Simulation summary

Compound & Symmetry & System & Functional & Compression modulus [GPa] \\
\hline
CsCl-type CeMg & - & - & DFT (PBE) & 33 \\
Re3Fe3Ni2 & Amm2 & - & MACE-MPA-0 (machine-learned potential) & 225 \\
Ba2YTaS6 & Fm-3m & at 4 GPa & MACE-MPA-0 (machine-learned potential) & 74 \\
Ta$_2$Nb$_2$WC$_5$ & #44 & - & PET-OMat-S (machine-learned potential) & 315 \\
YAlN$_2$ & #156 & - & PET-OMat-S+D3(BJ) (machine-learned potential) & 133 \\
Sn3Si5Ge8 & Cm & Cm order with 50% unlike pairs & GFN1-xTB (tight binding) & 73 \\
In4GaAs3N8 & P3m1 & - & PET-OMAD-S (machine-learned potential) & 124 \\
SrCaSn2O6 & P4/mmm & - & DFT (PBE) & 146 \\